Computed values

| formula | symmetry | case | functional | remark | result |
|---|---|---|---|---|---|
| 6R-TaSe2 | - | Cd(Ta) (site 1 of 2), 1 in every 8 substituted | r2SCAN+rVV10 | - | ΔE_sub 2.42 eV |
| LiAuS2 | C2/m | (100) surface plane, t_film = 6.7 Å | BLYP | - | EA 4.96 eV |
| Sr2Pd2Ga | C2/c | - | r2SCAN | - | enthalpy of formation -0.72 eV/atom |
| Mo3IrPtAl3 | P3 | - | r2SCAN | - | mean atomic volume 15.1 A^3/atom |
| In2Ga2N3As | R3m | (11-20) surface plane, t_film = 3.5 Å | r2SCAN | - | surface energy γ 0.69 J m⁻² |
| K4InBr5 | I4/m | S(Br) (next to 2 In and 4 K), 1 in every 20 substituted | r2SCAN+D4 | - | net spin magnetization integrated over the cell 1 Bohr magnetons; highest spin moment of any atom 0.210 Bohr magnetons |
| Zr2Fe3Si | P63/mmc | (10-10) surface plane, t_film = 12.8 Å | PBEsol | - | magnetic moment 0.70 Bohr magnetons per atom |
| IrIn3 | Cmcm | (010) surface plane, t_film = 9.6 Å | r2SCAN+D3(BJ)-ATM | - | workfunction 4.04 eV |
| ZrSSe | P3m1 | Cl(Se) (site 5 of 5), 1 in every 15 substituted | rVV10 | doubtful: the moment doesn't fit the electron count, so bands are partly filled on this k-mesh | net spin magnetization integrated over the cell 0.519 Bohr magnetons; highest spin moment of any atom 0.091 Bohr magnetons |
| TaW5 | C2/m | (110) surface plane, t_film = 6.0 Å | PET-OMat-S (machine-learned potential) | - | surface energy γ 3.50 J m⁻² |
| Sr2MgIn2 | P4/mbm | (100) surface plane, t_film = 7.9 Å | r2SCAN | - | average nearest-neighbor distance ⟨dNN⟩ 3.167 angstrom; slab thickness d between the centres of the outermost atoms 6.750 angstrom; minimum atomic pair distance r_min 2.962 angstrom |
| Ag3CuIn | Pnma | (100) surface plane, t_film = 13.9 Å | r2SCAN | - | surface energy γ 1.12 J m⁻² |